| compound | space group | functional | mean plasma frequency [eV] |
|---|---|---|---|
| PtPb4 | P4/nbm | r2SCAN+rVV10, from the Fermi surface | 4.87 |
| Y8C3I9 | C2/m, no. 12 | r2SCAN+rVV10, from the Fermi surface | 1.60 |
| Pd4Zn3I | I4/mmm, no. 139 | r2SCAN+rVV10, from the Fermi surface | 3.34 |
| BaLaNb2O6 | Fm-3m, no. 225 | r2SCAN, from the Fermi surface | 4.01 |
| Y2C electride | R-3m, no. 166 | r2SCAN+rVV10, from the Fermi surface | 2.49 |
| LaCuSb2 | Cmcm | r2SCAN+rVV10, from the Fermi surface | 4.38 |
| Nb4CrGe3 | I4/mcm | r2SCAN, from the Fermi surface | 1.99 |
| MoRuP | Pnma | r2SCAN, from the Fermi surface | 2.16 |
| Zr3Al4C6 | R-3m, no. 166 | r2SCAN, from the Fermi surface | 2.56 |
| GaTi4N3 | P6_3/mmc, no. 194 | r2SCAN, from the Fermi surface | 1.76 |
| Ni3Ti-type HfPt3 | - | r2SCAN, from the Fermi surface | 2.07 |
| Zr2PCl2 | P-3m1, no. 164 | r2SCAN+rVV10, from the Fermi surface | 4.39 |